Task: estimate the r2SCAN result for CoPt2 [I41/amd].
Answer: μ_0M 0.77 T, unsigned degree of spin polarisation at E_F 40 % and energy of the lowest non-ferromagnetic order relative to the ferromagnetic state 22 meV per magnetic atom

Q: What does r2SCAN give for B2 PdCu (110) (slab: large)?
A: The DFT-r2SCAN adsorption energy of atomic hydrogen is -0.618 eV.